Formula, Symmetry, Functional, Average electron effective mass [mₑ]
C16H19NO3, "P-1, No. 2", r2SCAN+rVV10, 4.50
thallium magnesium tin sulfide (Tl2MgSn2S6), "C2/m, No. 12", r2SCAN+rVV10, 0.47
AgCrSnSe3, Cmcm, r²SCAN, 2.00
C8H9NO6, "Pc, No. 7", r2SCAN+rVV10, 5.90
tin niobium iodide (SnNbI6), "C2/m, No. 12", r2SCAN+rVV10, 3.00
C30H18N4O6, "P1, No. 1", r2SCAN+rVV10, 6.00
Li3Mg5GeBi3, "R3m, No. 160", r2SCAN+rVV10, 0.30
NaBaBiHfO6, "F-43m, No. 216", r²SCAN, 0.38
thallium manganese vanadium selenide (Tl2Mn2VSe4), "C2/m, No. 12", r²SCAN, 0.84
PbEu(OH)2Br2, "Cm, No. 8", r²SCAN, 0.78
LaCuO3, P4/mbm, r²SCAN, 0.86
PNF2, Cmc21, r2SCAN+rVV10, 0.58